[RPBE] a single Fe adatom on bare C54-TiSi2(001), including any reaction with the surface (remark: the same calculation in r2SCAN+rVV10 missed its lab check; may include a change of the surface itself; it reacts with the surface, and a lower structure may well be missing; the thin slab distorts; the surface is metastable, as it has a lower form): energy released on adsorbing a free atom from vacuum (positive if exothermic) = 4.43 eV
[r²SCAN+rVV10] single Pd adatom on clean TaC(100), without surface reaction (remark: this method missed its lab check): energy released on adsorbing a free atom from vacuum (positive if exothermic) = 3.62 eV
[HSE06+D3(BJ)//r²SCAN+rVV10] a single Bi adatom on bare GaAs(110), unreacted with the surface (remark: the same calculation in r2SCAN+rVV10 missed its lab check): energy released on adsorbing a free atom from vacuum (positive if exothermic) = 2.03 eV
[PBEsol] single Ni adatom on clean Ge(100)-p(2×2) with buckled dimers, including reactive configurations with the surface (remark: the same calculation in r2SCAN+rVV10 missed its lab check; an atom lies within the surface; it reacts with the surface, and a lower structure may well be missing): energy released on adsorbing a free atom from vacuum (positive if exothermic) = 5.63 eV
[PBEsol] a single Fe adatom on α-cristobalite SiO2(101) with 4.9 single silanols per nm², unreacted with the surface (remark: the same calculation in r2SCAN+rVV10 missed its lab check): energy released on adsorbing a free atom from vacuum (positive if exothermic) = 0.77 eV
[RPBE] one Ni atom adsorbed on (2×1)-O/W(110) with 1/2 ML O at 3-fold hollow sites, without surface reaction (remark: the same calculation in r2SCAN+rVV10 missed its lab check): energy released on adsorbing a free atom from vacuum (positive if exothermic) = 3.42 eV
[r²SCAN+rVV10] single Zn adatom on clean NiAl(110), without surface reaction (remark: this method missed its lab check): energy released on adsorbing a free atom from vacuum (positive if exothermic) = 1.52 eV
[r²SCAN+rVV10] a single Sn adatom on monolayer 1T-PtSe2, unreacted with the surface (remark: this method missed its lab check): energy released on adsorbing a free atom from vacuum (positive if exothermic) = 1.63 eV
[rev-vdW-DF2] single Co adatom on β-Si3N4(0001) with 6.0 Si-H and 6.0 NH per nm², including reactive configurations with the surface (remark: the same calculation in r2SCAN+rVV10 missed its lab check; it reacts with the surface, and a lower structure may well be missing): energy released on adsorbing a free atom from vacuum (positive if exothermic) = 2.11 eV
[r²SCAN+rVV10] Nb adatom on Mo(110), without surface reaction (remark: this method missed its lab check): energy released on adsorbing a free atom from vacuum (positive if exothermic) = 6.01 eV
[r²SCAN+rVV10] single Nb adatom on hydroxylated monoclinic HfO2(-111), with 2.3 terminal OH and 2.3 bridging OH per nm², without surface reaction (remark: this method missed its lab check): energy released on adsorbing a free atom from vacuum (positive if exothermic) = 2.79 eV
[HSE06+D3(BJ)//r²SCAN+rVV10] isolated Zn adatom on monolayer-CH₃-covered Si(111), one CH₃ bonded to each top Si atom, without surface reaction (remark: the same calculation in r2SCAN+rVV10 missed its lab check): energy released on adsorbing a free atom from vacuum (positive if exothermic) = 0.19 eV